{"compound": "Ta₅Pd", "space_group": "P4/mmm", "system": "(110)-oriented surface, 7.0 Å film", "method": "LDA", "work function [eV]": 4.5}
{"compound": "Fe₄Pd₃Ni", "space_group": "C2/m", "system": "(010)-oriented surface, 6.8 Å film", "method": "HSE06", "work function [eV]": 4.1}
{"compound": "TaCo₆Si₆", "space_group": "P6/mmm", "system": "(101̄1)-oriented surface, 10.9 Å film", "method": "HSE06", "work function [eV]": 5.1}
{"compound": "Co₃PdNi", "space_group": "R3m", "system": "(112̄0)-oriented surface, 8.9 Å film", "method": "r²SCAN", "work function [eV]": 4.4}
{"compound": "CeIrGe₃", "space_group": "I4mm", "system": "(100)-oriented surface, 8.7 Å film", "method": "PBEsol", "work function [eV]": 4.2}
{"compound": "Sc₅ZrAu₄", "space_group": "P4/mmm", "system": "(110)-oriented surface, 7.0 Å film", "method": "PBEsol", "work function [eV]": 3.6}
{"compound": "ordered PdGe₀.₅Si₀.₅", "space_group": "P2₁", "system": "(100)-oriented surface, 14.8 Å film", "method": "LDA", "work function [eV]": 4.8}
{"compound": "Bi₃SeS₃", "space_group": "P2₁/m", "system": "(010)-oriented surface, 9.6 Å film", "method": "PBEsol+D3(BJ)", "work function [eV]": 4.2}